formula  symmetry  system  theory  (1/ρ)(dρ/dT) of the phonon-limited resistivity at 300 K in r2SCAN with any SOC correction [% per K]
Mg3Ta3Pd4  P4/mmm  spin-orbit: if heavy  Ziman's formula (on r²SCAN's electron-phonon coupling, with PBEsol's spin-orbit correction)  0.352